{"compound": "AgCuCdSnSe₂S₂", "space_group": "P1, triclinic", "method": "r2SCAN+rVV10", "energy of mixing from AgCuCdSnSe4 and AgCuCdSnS4 in the I-4 structure [meV/atom]": 0.869}